aqueous [Ru(C2O4)2(OH)(H2O)]²⁻, octahedral, doublet, ligand bound by 4 carboxyl O; ligand, in any protonation state: oxalate by ωB97M-V/SMD//B3LYP-D4 with no outer waters -> E$_{HOMO}$ -8.403 eV, E$_{LUMO}$ (possibly a diffuse state) -0.028 eV, continuum solvation energy -784.4 kJ/mol, dipole moment in the center-of-mass frame 13.12 D
aqueous [Ba(C5H7O2)(H2O)7]⁺, distorted capped square antiprismatic, singlet, ligand bound by 2 carbonyl O; ligand, in any protonation state: acetylacetonate by ωB97M-V/SMD//B3LYP-D4 with no outer waters -> E$_{HOMO}$ -8.484 eV, E$_{LUMO}$ (possibly a diffuse state) 0.296 eV, continuum solvation energy -303.9 kJ/mol, dipole moment in the center-of-mass frame 11.70 D
aqueous species Hf(C$_{2}$H$_{2}$O$_{3}$)(H$_{2}$O)$_{6}$²⁺, dodecahedral, singlet, ligand bound by 1 alcohol O and 1 carboxyl O; ligand, in any protonation state: glycolate by ωB97M-V/SMD//B3LYP-D4 with no outer waters -> E$_{HOMO}$ -10.073 eV, E$_{LUMO}$ (possibly a diffuse state) 0.356 eV, continuum solvation energy -1056.2 kJ/mol, dipole moment in the center-of-mass frame 23.70 D
[Pb(C$_{2}$H$_{4}$NO$_{2}$)$_{2}$] (solvent: water), distorted seesaw, singlet, ligand bound by 2 amine N and 2 carboxyl O; ligand, in any protonation state: glycinate by ωB97M-V/SMD//B3LYP-D4 with no outer waters -> E$_{HOMO}$ -9.596 eV, E$_{LUMO}$ (possibly a diffuse state) 0.779 eV, continuum solvation energy -221.5 kJ/mol, dipole moment μ 5.09 D
aqueous species Mn(C$_{3}$H$_{2}$O$_{4}$)$_{2}$(H$_{2}$O)$_{2}$²⁻, octahedral, sextet, ligand bound by 4 carboxyl O; ligand, in any protonation state: malonate by ωB97M-V/SMD//B3LYP-D4 with no outer waters -> E$_{HOMO}$ -8.311 eV, E$_{LUMO}$ (possibly a diffuse state) 0.724 eV, continuum solvation energy -841.6 kJ/mol, dipole moment in the center-of-mass frame 14.30 D
[Co(C$_{2}$H$_{5}$O$_{7}$P$_{2}$)(H$_{2}$O)$_{3}$] (solvent: water), octahedral, quintet, ligand bound by 1 alcohol O and 2 phosphoryl O, protonated at phosphoryl O ×2; ligand, in any protonation state: 1-hydroxyethane-1,1-diphosphonate by ωB97M-V/SMD//B3LYP-D4 with no outer waters (remark: a ligand is largely a radical, so the oxidation state is only formal) -> E$_{HOMO}$ -9.551 eV, E$_{LUMO}$ (possibly a diffuse state) -2.304 eV, continuum solvation energy -260.0 kJ/mol, dipole moment μ 22.30 D
aqueous species Bi(C$_{6}$H$_{5}$O$_{2}$)(H$_{2}$O)$_{6}$²⁺, distorted pentagonal bipyramidal, singlet, ligand bound by 1 phenolic O, protonated at phenolic O; ligand, in any protonation state: catecholate by ωB97M-V/SMD//B3LYP-D4 with no outer waters -> E$_{HOMO}$ -8.356 eV, E$_{LUMO}$ (possibly a diffuse state) 0.468 eV, continuum solvation energy -878.5 kJ/mol, dipole moment in the center-of-mass frame 5.55 D
[Cu(C$_{6}$H$_{6}$NO$_{6}$)(H$_{2}$O)$_{2}$]⁻(aq), octahedral, doublet, ligand bound by 1 amine N and 3 carboxyl O; ligand, in any protonation state: nitrilotriacetate by ωB97M-V/SMD//B3LYP-D4 with no outer waters -> E$_{HOMO}$ -9.424 eV, E$_{LUMO}$ (possibly a diffuse state) -0.147 eV, continuum solvation energy -366.2 kJ/mol, dipole moment in the center-of-mass frame 12.20 D